Computed values

r²SCAN+rVV10 run on rock salt Al0.67Sc0.33N with P on 2.08% of the anion sites, zero external stress, random alloy modelled by one Al32Sc16PN47 SQS finished: effective coordination number of Al = 5.7, average bond distance of Al to its bonded neighbors = 2.064 Å, effective coordination number of Sc = 5.8, average bond distance of Sc to its bonded neighbors = 2.174 Å, effective coordination number of N = 5.7, average bond distance of N to its bonded neighbors = 2.094 Å
r²SCAN on HSE06 geometries run on sinoite (Si2N2O), substitutional Cr on the Si site, charge +1, spin 1/2, about C1 symmetry, nucleus: Si with 1 O at 1.61 Å and 3 N at 1.71 to 1.76 Å, 3.07 Å from the atom with the most spin (remark: the isotropic part lacks core polarization) finished: A_iso(²⁹Si) = -13.3 MHz, axial component b of the ²⁹Si hyperfine tensor (A∥ = a + 2b) = -0.93 MHz
r²SCAN+rVV10 on r²SCAN geometries run on one Sr interstitial in porous carbon-doped oxide (SiCOH) with a methyl-to-Si ratio of 2/3, q = 0, average of the lowest-energy sites of the cells (remark: not checked against measurements; the glass is a bond-switching model) finished: solution energy referenced to bulk Sr = 0.00 eV, dissolution energy with respect to a free Sr atom = -1.97 eV
TASK on r²SCAN geometries run on Ga-doped wurtzite CdS (P6₃mc) with Ga on 1.39% of the Cd sites (2.8×10²⁰ cm⁻³), periodically arranged neutral impurities, cell dimensions from r2SCAN+rVV10 for the undoped crystal, no spin-orbit interaction (remark: not checked against measurements) finished: number of conduction electrons per impurity atom = 1
rev-vdW-DF2//r²SCAN+rVV10 run on initially bare α-quartz SiO2(0001), closed by siloxane bridges, after replacing 4.9 O per nm² by 2 Cl each, reaction O(surface) + Cl2(g) → 2 Cl(surface) + 1/2 O2(g), 1.44 nm² cell (remark: not checked against measurements; a rebuilt layer, which a real surface needn't reach) finished: average ΔE of reaction over the coverage range from zero to the present coverage = 0.37 eV
hybrid DFT (HSE06) run on m-HfO2, defect pair of substitutional Si on the Hf site and substitutional Ta on the Hf site, energetically preferred configuration in each charge state (remark: the supercell may bias an open shell's anisotropy; a charge isn't stable at this strain; not checked against measurements) finished: Fermi level above EV at which the stable charge state changes between 0 and -1, with +2% biaxial strain in the (001) plane = 4.594 eV
HSE06-D3(BJ)//r²SCAN+rVV10 run on pristine rutile SnO2(110), etch step CH2F2(g) → CH2F (on 1 O and 1 Sn) + F (on 1 Sn) (CH2F2 breaking its C-F bond), cell area 1.29 nm² (remark: not checked against measurements; sensitive to the slab's thickness) finished: adsorption energy of the pre-reaction complex (negative if exothermic) = -0.78 eV, product energy minus the sum of the isolated reactant energies = -2.25 eV
rev-vdW-DF2 run on reaction Rh(acac)(cod)* → Rh(acac)* + cod* on Rh(111) precovered with 4.5 C2H5 per nm², 1.57 nm² cell, acac: acetylacetonate, cod: 1,5-cyclooctadiene (remark: this method missed its lab check on clean surfaces' barriers; the clean surface's value is doubtful; it binds differently on the clean surface) finished: transition-state destabilisation relative to the clean surface, both energies referenced to the gas (positive = less stable) = 2.85 eV
hybrid DFT (HSE06) run on AlN, defect pair of substitutional Ga on the Al site and the N self-interstitial, charge +1, spin 1, about Cs symmetry, nucleus: Al with 4 N at 1.85 to 1.90 Å, 1.9 Å from the atom with the most spin finished: quadrupole coupling constant CQ(²⁷Al) = 14.4 MHz, EFG asymmetry (Vxx − Vyy)/Vzz = 0.22, local spin population from Voronoi analysis = 0.035 electrons, s-projected spin magnetization within the atom's PAW sphere = 0.005 electrons, PAW-sphere p spin population of the atom = 0.013 electrons, d contribution to the site's PAW-sphere spin magnetisation = 0.011 electrons
ωB97M(2) with measured sublimation enthalpies and rev-vdW-DF2's formation energy of the solid run on conversion of 5 TiI4 and 30 SiH2Cl2 gas molecules into one formula unit of solid Ti5Si3 plus 20 SiCl3I, 16 H2 and 7 SiH4 in the gas phase (remark: the same calculation in ωB97M-V missed its lab check) finished: reaction enthalpy ΔH at T = 298 K = 1.79 eV
HSE06 ΔSCF on r²SCAN+rVV10 geometries run on (0001)-oriented α-Al2O3 with its surface hydroxylated to 15.3 bridging OH per nm², Al atom (bonded to 3 O, and to O of the surface) of intact adsorbed Al(OiPr)3, areal coverage of 0.73 per square nanometer (remark: not checked against measurements) finished: core-level Al 2p3/2 binding-energy shift (relative to Al bonded to 3 O in gaseous Al(OiPr)3) = -1.71 eV
DFT (r2SCAN) run on planar-constrained layered hexagonal phase of Al0.75Sc0.25N with 4.17% of the cations replaced by Ca and 4.17% of the anions by O, zero external stress, random alloy modelled by one Al34Sc12Ca2N46O2 SQS (remark: not checked against measurements) finished: energy relative to the wurtzite-type (B4) structure = 135.0 meV per formula unit